DFT results

crystal; functional; energy change in the hop [eV]
Si migration along O-Si⁴⁺-O at the Si(110)/SiO2 interface (model A, around site 27, Si-O-Si angles 143° and 151°); HSE06 (VASP, on a learned potential's structure, mesh: 2); -1.30